DFT results

Q: What does PET-MAD-S 1.6 (machine-learned potential) give for the (11-20) surface of TaMo5 (P-3m1) (6.7 Å film)?
A: The surface energy is 2.98 J/m2.

Task: estimate the HSE06 hybrid DFT result for Ag4CuAl3(110) (P2/m) (9.8 Å slab) (remark: doubtful: it includes the strain energy of another functional's geometry).
Answer: surface energy 0.80 J/m2

Task: estimate the SevenNet-0+D3(BJ) (machine-learned potential) result for Sr2HfPbO6(010) (P2_1/c) (11.8 Å slab).
Answer: surface energy 1.28 J/m2

Q: What does HISS give for HgZn2SSe2(010) (Cm) (6.0 Å slab) (remark: doubtful: it includes the strain energy of another functional's geometry)?
A: The surface energy is 0.37 J/m2.

Task: estimate the HSE06 hybrid DFT result for Al3AsSb2(10-10) (P6_3mc) (7.3 Å slab).
Answer: surface energy 0.55 J/m2

Task: estimate the r2SCAN+D3(BJ) result for Pd5Zn6(110) (C2/m) (10.5 Å slab).
Answer: surface energy 1.71 J/m2

Task: estimate the DFT (PBEsol) result for SrGaSiH(11-20) (P3m1) (8.3 Å slab).
Answer: surface energy 0.93 J/m2

Q: What does r2SCAN meta-GGA give for CoPt3(10-10) (R-3m) (7.8 Å slab)?
A: The surface energy is 2.03 J/m2.

Task: estimate the r2SCAN+SOC result for Sr3RhIn3Sn2(10-10) (P-62m) (20.0 Å slab) (remark: doubtful: it includes the strain energy of another functional's geometry).
Answer: surface energy 0.69 J/m2

Task: estimate the PET-OMat-S (machine-learned potential) result for La4AuAg2Ga(10-10) (R-3m) (7.6 Å slab).
Answer: surface energy 0.76 J/m2

Task: estimate the r2SCAN+SOC result for MnPd3Al4(110) (P4/mmm) (4.2 Å slab) (remark: doubtful: it includes the strain energy of another functional's geometry).
Answer: surface energy 1.28 J/m2

Q: What does HSEsol give for the (0001) surface of TiTa6Nb2 (P-3m1) (17.0 Å film) (remark: doubtful: it includes the strain energy of another functional's geometry)?
A: The surface energy is 3.01 J/m2.

Q: What does DFT-LDA give for LaNiGe2(001) (Cmcm) (8.4 Å slab) (remark: doubtful: it includes the strain energy of another functional's geometry)?
A: The surface energy is 1.37 J/m2.

Q: What does DFT (PBEsol) give for FeCoPt2(010) (Cm) (5.4 Å slab)?
A: The surface energy is 2.39 J/m2.

Q: What does MACE-MPA-0 (machine-learned potential) give for half-Heusler ScNiBi(110) (6.5 Å slab)?
A: The surface energy is 1.05 J/m2.

Q: What does MACE-MPA-0 (machine-learned potential) give for the (010) surface of ErNiC2 (Amm2) (4.5 Å film)?
A: The surface energy is 2.12 J/m2.

Task: estimate the SOGGA result for the (100) surface of Ta4Nb5 (I4/mmm) (19.7 Å film) (remark: doubtful: it includes the strain energy of another functional's geometry).
Answer: surface energy 2.77 J/m2

Q: What does r2SCAN+rVV10 give for YAg2Al(110) (Fm-3m) (4.8 Å slab) (remark: doubtful: it includes the strain energy of another functional's geometry)?
A: The surface energy is 1.27 J/m2.

Q: What does DFT-LDA give for HgAs2(11-20) (P-3m1) (11.1 Å slab) (remark: doubtful: it includes the strain energy of another functional's geometry)?
A: The surface energy is 0.47 J/m2.

Task: estimate the DFT (PBEsol) result for SrPb2Te3(11-20) (P-3m1) (4.6 Å slab).
Answer: surface energy 0.32 J/m2

Task: estimate the MACE-MPA-0 (machine-learned potential) result for Zr3Pt2PdZn3(10-10) (P-62m) (12.4 Å slab).
Answer: surface energy 1.78 J/m2

Q: What does DFT (PBEsol) give for the (101) surface of Nb2Pt (I4/mcm) (6.0 Å film)?
A: The surface energy is 2.57 J/m2.

Q: What does r2SCAN meta-GGA give for HfZr2N(010) (Immm) (4.4 Å slab)?
A: The surface energy is 1.73 J/m2.

Q: What does HSE06 hybrid DFT give for the (110) surface of Ta3Ru2Al (P4/mmm) (6.3 Å film) (remark: doubtful: it includes the strain energy of another functional's geometry)?
A: The surface energy is 2.36 J/m2.

Q: What does r2SCAN meta-GGA give for the (11-20) surface of Ti4AuZnC2 (P-6m2) (7.6 Å film)?
A: The surface energy is 2.11 J/m2.

Q: What does DFT (PBEsol) give for ZrPd2Cu(100) (Pmmn) (9.1 Å slab)?
A: The surface energy is 1.79 J/m2.

Q: What does HSEsol give for ordered In0.5Al1.5NP(11-20) (P3m1) (8.8 Å slab) (remark: doubtful: it includes the strain energy of another functional's geometry)?
A: The surface energy is 0.09 J/m2.

Q: What does MACE-MPA-0 (machine-learned potential) give for CoNi2(001) (Immm) (11.0 Å slab)?
A: The surface energy is 2.66 J/m2.

Task: estimate the r2SCAN meta-GGA result for Ta5Rh4Pd(101) (P4/mmm) (11.2 Å slab).
Answer: surface energy 2.73 J/m2

Task: estimate the SOGGA result for NaMg2AlSe4(100) (I-42m) (15.7 Å slab) (remark: doubtful: it includes the strain energy of another functional's geometry).
Answer: surface energy 0.61 J/m2

Q: What does r2SCAN meta-GGA give for Ca6Mg2N(111) (Fm-3m) (5.9 Å slab)?
A: The surface energy is 0.60 J/m2.

Q: What does HSE06 hybrid DFT give for Co4ZnGa3(10-10) (R-3m) (5.8 Å slab) (remark: doubtful: it includes the strain energy of another functional's geometry)?
A: The surface energy is 1.04 J/m2.